Task: estimate the r²SCAN result for a (010)-oriented surface of lithium yttrium tungstate (LiYW2O8) (P2/c) (top layer 4 O, then Y).
Answer: direction-averaged surface stress (tensile positive) 0.4 N/m

Task: estimate the r2SCAN with HSE06 band edges result for Ta vacancy in Ba2InTaO6 (Fm-3m) (remark: further charges may be stable).
Answer: PL FWHM (300 K, electron capture, initial charge -1) 0.95 eV